Simulation summary

optB88-vdW on rev-vdW-DF2 geometries gives an ordered monolayer of the amine C4H11N (R-NH2 → RNH2*, R = butyl) on bare Ag(111) (3.97 molecules per nm², 2 per cell) (remark: this kind of calculation missed its lab check; such changes were mostly too negative; noisy by about 0.05 eV; not every molecule is bonded to the surface) a change in work function on coating of -1.56 eV.
r2SCAN+rVV10 on rev-vdW-DF2 geometries predicts that an ordered monolayer of the alcohol C8H18O (R-OH → RO* + H*, R = octyl, H* on a surface anion) on β-Ga2O3, clean (010) surface (molecular coverage 2.91 nm⁻², 2 per periodic cell) (remark: this kind of calculation missed its lab check; such changes were mostly too negative; includes a rearrangement of the surface) has a change in work function on coating (the step in the vacuum level, with no band bending) of -0.01 eV.